Simulation summary

C₅Ti₄W(001) slab in I4/m by r2SCAN meta-GGA => γ_surf 1.60 J/m2
N₄Si₂Ti in P-3m1 by HSE06 hybrid DFT => computed minimum direct band gap 2.74 eV
Bi₄InRb₂Ti₃ in R-3m by DFT (PBEsol) => volume 30.0 Å3/atom
fcc mercury(111) slab by r2SCAN meta-GGA => VBM depth below vacuum 4.82 eV
O₄SiV in Cmcm, ion: H, by: interstitial, directions: 1 by r2SCAN+U (on a learned potential's structures, which DFT didn't relax again where its forces were small, with any size correction from that potential's own relaxations) => Em (H_i, lowest-barrier path) 0.08 eV
Ta3Au2C2 in P-3m1 by r2SCAN meta-GGA => formation energy -0.47 eV atom⁻¹
CdCo₃N(111) slab in Pm-3m by r2SCAN meta-GGA => vacuum work function 4.90 eV
HfPtSn(100) slab in F-43m by r2SCAN meta-GGA => γ_surf 2.01 J/m2
AsSiV in P4/nmm by r2SCAN meta-GGA => density 5.99 g/cc, energy relative to competing phases 16 meV/atom, crystal binding energy relative to isolated atoms 4.52 eV atom⁻¹, DOS at EF 0.16 per eV per atom
Se₇TeZr₄ in P3m1 by HSE06 hybrid DFT => computed minimum direct band gap 0.85 eV, bandgap calculated with spin–orbit coupling (SOC) 0.48 eV
KSrSiTe3 in P21/c, (100) surface by r2SCAN meta-GGA => VBM depth below vacuum 4.73 eV
TaNbN2 in P-6m2, (10-11) surface by r2SCAN meta-GGA => γ_surf 3.04 J/m2